OsPbCa₂O₆ in R3, rhombohedral by r²SCAN => volume 14.4 Å³/atom